1. ordered PbZr0.5Ti0.5O3 [R3m, No. 160], arsenic in an interstitial position (As_{i}): HSE06 (remark: the guest may have taken a host atom's site) distance from the As atom to its nearest neighbour, Ti (charge -3) 2.45 Å